Computed values

V3Ni4As4 (Pm)
functional: DFT-r2SCAN
elastic stiffness C44: 80.0 GPa
elastic stiffness C55: 71.6 GPa
elastic stiffness C66: 71.0 GPa
elastic stiffness C15: 0.4 GPa
elastic stiffness C25: 0.8 GPa
elastic stiffness C35: 4.6 GPa

monoclinic YSc2Zr (C2/m)
functional: DFT-r2SCAN
elastic stiffness C11: 95.5 GPa
elastic stiffness C12: 34.8 GPa
elastic stiffness C13: 40.5 GPa
elastic stiffness C22: 109 GPa
elastic stiffness C23: 18.9 GPa
elastic stiffness C33: 85.8 GPa

monoclinic Ba5In2Bi5 (C2/m)
functional: r²SCAN+rVV10
elastic stiffness C44: 15.9 GPa
elastic stiffness C55: 12.6 GPa
elastic stiffness C66: 15.8 GPa
elastic stiffness C15: -2.9 GPa
elastic stiffness C25: 0.8 GPa
elastic stiffness C35: -2.1 GPa

triclinic MnFe5(PO4)6 (P1)
functional: r²SCAN+U
elastic stiffness C24: -12.7 GPa
elastic stiffness C25: 0.1 GPa
elastic stiffness C26: -25.8 GPa
elastic stiffness C34: -13.1 GPa
elastic stiffness C35: -17.4 GPa
elastic stiffness C36: -9.6 GPa